First-principles data

At the transition-state theory on r2SCAN+rVV10 level, the reaction SiH4 → SiH3* + H* on clean Ru(0001) (1.01 nm² supercell, gas pressure 10 Pa) (remark: this method missed its lab check on sticking probabilities; a lower, reacted state exists; an upper limit; no saddle was found; other bonds change too) shows a log10 of the net turnover frequency in s⁻¹ at 150 °C, neglecting competing reactions of 4.7, a log10 of the net turnover frequency in s⁻¹ at 250 °C, neglecting competing reactions of 4.6, a log10 of the net turnover frequency in s⁻¹ at 350 °C, neglecting competing reactions of 4.6 and a log10 of the net turnover frequency in s⁻¹ at 450 °C, neglecting competing reactions of 4.5.
At the transition-state theory on ωB97M-V//r2SCAN+rVV10 level, the reaction O-H* + Hf(NMe2)4 → O-Hf(NMe2)3* + HNMe2 (Hf(NMe2)4 = tetrakis(dimethylamido)hafnium) at a full inhibitor layer of butylphosphonic acid (bound by BuPO3H2 + OH* → PC4H10O3* + H2O; 3.4 per nm²), less one molecule per cell, on amorphous SiO2 surface bearing 4.1 OH groups per nm² (1.45 nm² supercell, gas pressure 10 Pa) (remark: not checked against measurements; a higher saddle may lie on the way; an unconfirmed saddle; one patch of a glass that a learned potential made; the separated products may be too high; the slab has a lower form; with estimated vibrations) shows a log10 of the net turnover frequency in s⁻¹ at 150 °C, neglecting competing reactions of 4.1, a log10 of the net turnover frequency in s⁻¹ at 250 °C, neglecting competing reactions of 4.1 and a log10 of the net turnover frequency in s⁻¹ at 350 °C, neglecting competing reactions of 3.9.
At the transition-state theory on r2SCAN+rVV10 level, the reaction Hf(MeCp)2Me(OMe) → Hf(MeCp)2(OMe)* + Me* (Hf(MeCp)2Me(OMe) = methoxo(methyl)bis(methylcyclopentadienyl)hafnium) at a full inhibitor layer of (dimethylamino)trimethylsilane (bound by SiMe3(NMe2) → SiC5H14N* + ½ H2; 2.0 per nm²) on bare W(110) (1.48 nm² cell, gas at 10 Pa) (remark: not checked against measurements; a product has no bond to the surface, and might desorb; an unconfirmed saddle; the inhibitors move aside, over an unknown barrier; with estimated vibrations) shows a log10 of the net turnover frequency in s⁻¹ at 150 °C, neglecting competing reactions of -19.4, a log10 of the net turnover frequency in s⁻¹ at 250 °C, neglecting competing reactions of -16.7 and a log10 of the net turnover frequency in s⁻¹ at 350 °C, neglecting competing reactions of -15.2.
According to transition-state theory on HSE06-D3(BJ)//r2SCAN+rVV10, the reaction N-[C4H8O]* + Ru(EtCp)2 → N-Ru(EtCp)* + [C4H8O]EtCp* (Ru(EtCp)2 = bis(ethylcyclopentadienyl)ruthenium) at a full inhibitor layer of butanal (bound by butanal → C4H8O*; 0.9 per nm²) on a-Si3N4 slab terminated by NH2 (4.3 nm⁻²) and NH (4.3 nm⁻²) (1.16 nm² supercell, gas pressure 10 Pa) (remark: not checked against measurements; a structure isn't fully relaxed; from a constrained structure, not a true saddle; its edge-sharing tetrahedra may be unusually reactive; one patch of a glass that a learned potential made; the final products' energy is unknown; the slab has a lower form; with estimated vibrations) has a log10 of the net turnover frequency in s⁻¹ at 150 °C, neglecting competing reactions of -63.2, a log10 of the net turnover frequency in s⁻¹ at 250 °C, neglecting competing reactions of -51.3 and a log10 of the net turnover frequency in s⁻¹ at 350 °C, neglecting competing reactions of -43.3.
According to transition-state theory on ωB97M-V//r2SCAN+rVV10, the reaction O-[C5H13O2Si]* + Hf(MeCp)2Me(OMe) → O-Hf(MeCp)2(OMe)* + [C5H13O2Si]Me* (Hf(MeCp)2Me(OMe) = methoxo(methyl)bis(methylcyclopentadienyl)hafnium) at a full inhibitor layer of trimethoxy(propyl)silane (bound by Si(nPr)(OMe)3 + H* → SiC5H13O2* + CH4O; 2.5 per nm²), less one molecule per cell, on amorphous HfO2 with 6.7 OH per nm² (1.19 nm² cell, gas at 10 Pa) (remark: not checked against measurements; a spectator ligand has slipped on or left its metal; an unconfirmed saddle; one patch of a glass that a learned potential made; the product can fall back, so it assumes a further step that takes 1 s; with estimated vibrations) has a log10 of the net turnover frequency in s⁻¹ at 150 °C, neglecting competing reactions of -16.1, a log10 of the net turnover frequency in s⁻¹ at 250 °C, neglecting competing reactions of -16.3 and a log10 of the net turnover frequency in s⁻¹ at 350 °C, neglecting competing reactions of -16.4.
According to transition-state theory on ωB97M-V//r2SCAN+rVV10, the reaction C5H10F3OSi* + H* → C5H11F3OSi at a full inhibitor layer of (dimethylamino)dimethyl(3,3,3-trifluoropropyl)silane (bound by SiMe2(C2H4CF3)(NMe2) + H* → SiC5H10F3* + C2H7N; 1.8 per nm²) on amorphous Al2O3 surface bearing 7.2 OH groups per nm² (supercell area of 1.11 nm²) (remark: r2SCAN+rVV10 missed its lab check on layers' densities and losses; one patch of a glass that a learned potential made; the slab has a lower form) has a log10 of the net turnover frequency in s⁻¹ at 150 °C, neglecting competing reactions of -10.8, a log10 of the net turnover frequency in s⁻¹ at 250 °C, neglecting competing reactions of -5.1, a log10 of the net turnover frequency in s⁻¹ at 350 °C, neglecting competing reactions of -1.2 and a log10 of the net turnover frequency in s⁻¹ at 450 °C, neglecting competing reactions of 1.6.
According to transition-state theory on r2SCAN+rVV10, the reaction Si-H* + MoO2Cl2 → Si-Cl* + MoHO2Cl at a full inhibitor layer of butylphosphonic acid (bound by BuPO3H2 + H* → PC4H10O3* + H2; 5.1 per nm²), less one molecule per cell, on Si(100)-(2×1):H with one H per dimer atom (1.18 nm² supercell, gas pressure 10 Pa) (remark: not checked against measurements; from a constrained structure, not a true saddle; with estimated vibrations) has a log10 of the net turnover frequency in s⁻¹ at 250 °C, neglecting competing reactions of -6.4, a log10 of the net turnover frequency in s⁻¹ at 400 °C, neglecting competing reactions of -5.0 and a log10 of the net turnover frequency in s⁻¹ at 550 °C, neglecting competing reactions of -4.1.
According to transition-state theory on r2SCAN+rVV10, the reaction BuPO3H2 → O2P(OH)Bu* + H* (by O-H scission; BuPO3H2 = butylphosphonic acid) on bare TiSi2 (C54) (001) (1.57 nm² supercell, gas pressure 10 Pa) (remark: this method missed its lab check on sticking probabilities; assumes that the H is carried off; other bonds change too; the slab has a lower form) has a log10 of the net turnover frequency in s⁻¹ at 150 °C, neglecting competing reactions of 4.3, a log10 of the net turnover frequency in s⁻¹ at 250 °C, neglecting competing reactions of 4.3, a log10 of the net turnover frequency in s⁻¹ at 350 °C, neglecting competing reactions of 4.3 and a log10 of the net turnover frequency in s⁻¹ at 450 °C, neglecting competing reactions of 4.2.
At the transition-state theory on HSE06-D3(BJ)//r2SCAN+rVV10 level, the reaction O-H* + Hf(NMe2)4 → O-Hf(NMe2)3* + HNMe2 (Hf(NMe2)4 = tetrakis(dimethylamido)hafnium) at a full inhibitor layer of 3-hexyne (bound by hexyne + H* → C6H11*; 2.8 per nm²) on Cu2O(100) surface bearing 5.6 bridging OH groups per nm², representing the native oxide of copper (1.43 nm² supercell, gas pressure 10 Pa) (remark: not checked against measurements; with estimated vibrations) shows a log10 of the net turnover frequency in s⁻¹ at 150 °C, neglecting competing reactions of -25.1, a log10 of the net turnover frequency in s⁻¹ at 250 °C, neglecting competing reactions of -21.3 and a log10 of the net turnover frequency in s⁻¹ at 350 °C, neglecting competing reactions of -18.7.
At the transition-state theory on rev-vdW-DF2//r2SCAN+rVV10 level, the reaction Mo(PhEt)2 → Mo(PhEt)* + PhEt* (Mo(PhEt)2 = bis(ethylbenzene)molybdenum) on bare Mo(110) (1.12 nm² cell, gas at 10 Pa) (remark: this method missed its lab check on sticking probabilities; a higher saddle may lie on the way; a structure isn't fully relaxed; crowded by its periodic images; the adsorbed molecule has a nearly broken bond; the saddle may be that of another motion; with estimated vibrations) shows a log10 of the net turnover frequency in s⁻¹ at 150 °C, neglecting competing reactions of 4.2, a log10 of the net turnover frequency in s⁻¹ at 250 °C, neglecting competing reactions of 4.1, a log10 of the net turnover frequency in s⁻¹ at 350 °C, neglecting competing reactions of 4.1 and a log10 of the net turnover frequency in s⁻¹ at 450 °C, neglecting competing reactions of 4.0.
At the transition-state theory on HSE06-D3(BJ)//r2SCAN+rVV10 level, the reaction O-H* + RuCp2 → O-Ru(C5H5)* + CpH (RuCp2 = bis(cyclopentadienyl)ruthenium) on amorphous Ta2O5 with 4.7 OH per nm² (1.27 nm² cell, gas at 10 Pa) (remark: r2SCAN+rVV10 missed its lab check on sticking probabilities; one patch of a glass that a learned potential made; the slab has a lower form) shows a log10 of the net turnover frequency in s⁻¹ at 150 °C, neglecting competing reactions of -11.3, a log10 of the net turnover frequency in s⁻¹ at 250 °C, neglecting competing reactions of -6.9, a log10 of the net turnover frequency in s⁻¹ at 350 °C, neglecting competing reactions of -5.0 and a log10 of the net turnover frequency in s⁻¹ at 450 °C, neglecting competing reactions of -3.8.
According to transition-state theory on r2SCAN+rVV10, the reaction MoOCl4 → MoOCl3* + Cl* on clean Cu(111) (0.88 nm² supercell, gas pressure 10 Pa) (remark: this method missed its lab check on sticking probabilities; the product can fall back, so it assumes a further step that takes 1 s) has a log10 of the net turnover frequency in s⁻¹ at 150 °C, neglecting competing reactions of 2.7, a log10 of the net turnover frequency in s⁻¹ at 250 °C, neglecting competing reactions of 2.3, a log10 of the net turnover frequency in s⁻¹ at 350 °C, neglecting competing reactions of 2.0 and a log10 of the net turnover frequency in s⁻¹ at 450 °C, neglecting competing reactions of 1.8.
According to transition-state theory on rev-vdW-DF2//r2SCAN+rVV10, the reaction NMe3 → C3H8N* + H* (by C-H scission, with the H going to the surface's N; NMe3 = trimethylamine) on bare TiN(100) (1.16 nm² cell, gas at 10 Pa) (remark: this method missed its lab check on sticking probabilities; the product can fall back, so it assumes a further step that takes 1 s; with estimated vibrations) has a log10 of the net turnover frequency in s⁻¹ at 150 °C, neglecting competing reactions of -18.5, a log10 of the net turnover frequency in s⁻¹ at 250 °C, neglecting competing reactions of -17.5, a log10 of the net turnover frequency in s⁻¹ at 350 °C, neglecting competing reactions of -16.8 and a log10 of the net turnover frequency in s⁻¹ at 450 °C, neglecting competing reactions of -16.2.
According to transition-state theory on optB88-vdW//r2SCAN+rVV10, the reaction MoCl5 → MoCl4* + Cl* at a full inhibitor layer of acetic acid (bound by AcOH → C2H3O2* + ½ H2; 6.8 per nm²) on clean Co(0001) (1.47 nm² supercell, gas pressure 10 Pa) (remark: not checked against measurements; a product has no bond to the surface, and might desorb; each molecule is taken to wait as the bound ion; from a constrained structure, not a true saddle; the adsorbed precursor is ionized, so this holds only at about one per cell; the inhibitors move aside, over an unknown barrier; the product can fall back, so it assumes a further step that takes 1 s; with estimated vibrations) has a log10 of the net turnover frequency in s⁻¹ at 250 °C, neglecting competing reactions of -9.0, a log10 of the net turnover frequency in s⁻¹ at 400 °C, neglecting competing reactions of -9.6 and a log10 of the net turnover frequency in s⁻¹ at 550 °C, neglecting competing reactions of -10.4.
According to transition-state theory on rev-vdW-DF2//r2SCAN+rVV10, the reaction C3H9OSi* + H* → C3H10OSi at a full inhibitor layer of (dimethylamino)trimethylsilane (bound by SiMe3(NMe2) + H* → SiC3H9* + C2H7N; 2.7 per nm²) on amorphous WO3 with 4.1 OH per nm² (a model of tungsten's native oxide) (1.46 nm² cell) (remark: r2SCAN+rVV10 missed its lab check on layers' densities and losses; no saddle was found; one patch of a glass that a learned potential made; the loss may only thin the layer) has a log10 of the net turnover frequency in s⁻¹ at 150 °C, neglecting competing reactions of -8.5, a log10 of the net turnover frequency in s⁻¹ at 250 °C, neglecting competing reactions of -3.2, a log10 of the net turnover frequency in s⁻¹ at 350 °C, neglecting competing reactions of 0.4 and a log10 of the net turnover frequency in s⁻¹ at 450 °C, neglecting competing reactions of 3.0.